Simulation summary

DFT (r2SCAN) predicts that an interfacial Si dangling bond with two Si and one O neighbours at SiO2 on Si0.75Ge0.25(001) coherently strained to Si (0.7 Å into the Si0.75Ge0.25 from interface 2, total charge 0, reaction: Si• + H2 → Si-H + H) (remark: one path at one site in one model; the released atom ends up bonded, not free; the same calculation in HSE06 missed its lab check) has a forward energy barrier of 0.42 eV, an E_a,rev of 0.47 eV and a reaction energy (negative = exothermic) of -0.05 eV.

HISS gives a regular O atom near the interface of amorphous Al2O3 on amorphous InGaZnO4 (3.2 Å into the amorphous Al2O3 from interface 1, total charge +1, reaction: O-H → H on another O, sought towards the channel's middle) (remark: one path at one site in one model; not checked against measurements) a forward energy barrier of 0.81 eV.